crystal, space group, theory, result
Ga3SiCN3, Pm, r2SCAN, mean atomic volume 11.2 Å^3/atom
HgBaO2, #166, r²SCAN+rVV10, E_f -1.80 eV per atom
Al8Mn4Ca, #139, r2SCAN, E_f -0.29 eV per atom
cubic double perovskite TaScBa2O6, -, DD-r²SCANH with spin-orbit coupling, energy by which the lowest direct gap exceeds the band gap with the DD-r2SCANH functional 0.00 eV